Computed values

B$_2$FeO$_6$Y in R$\bar{3}$ was studied in LDA+U (remark: not the ground state), where its largest spin moment on one atom equals 4.307 μB.